Simulation summary

nitrogen interstitial at the Σ5 (210)[001] symmetric tilt GB in RuAl (CsCl structure type) (most stable site, one solute atom per 1.19 nm²) was studied in r2SCAN meta-GGA, where its shortest N-Al distance from the solute equals 1.87 Å, its shortest N-Ru distance from the solute equals 2.08 Å, its Bader charge of the nitrogen solute equals -1.73 e and its V_Voronoi of the N solute equals 8.4 Å^3.
RuAl(110)/TiN(111) CSL heterointerface (Ti-terminated TiN) with interstitial N (most stable site, one solute atom per 1.64 nm², matched at 13:21 surface cells, rotated by 11.3°, TiN strained by 1.7% and -1.2%) was studied in r2SCAN meta-GGA (remark: an idealized interface, with no sites tried inside the TiN), where its shortest N-Al distance from the solute equals 1.92 Å, its shortest N-Ti distance from the solute equals 2.00 Å, its shortest N-Ru distance from the solute equals 2.01 Å, its Bader charge of the nitrogen solute equals -1.76 e and its V_Voronoi of the N solute equals 8.5 Å^3.
Within r2SCAN meta-GGA, N interstitial at the Σ3 (111)[1-10] symmetric tilt grain boundary in CsCl-type RhAl (most stable site, one solute atom per 0.61 nm²) is found to have a shortest N-Al distance from the solute of 1.85 Å, a shortest N-Rh distance from the solute of 2.22 Å and a V_Voronoi of the N solute of 9.8 Å^3.
Within r2SCAN meta-GGA, interstitial N at the Σ3 (112)[1-10] symmetric tilt grain boundary in L12 Al3Sc (most stable site, one solute atom per 1.64 nm²) is found to have a shortest N-Al distance from the solute of 1.95 Å, a shortest N-Sc distance from the solute of 2.16 Å and a V_Voronoi of the N solute of 9.6 Å^3.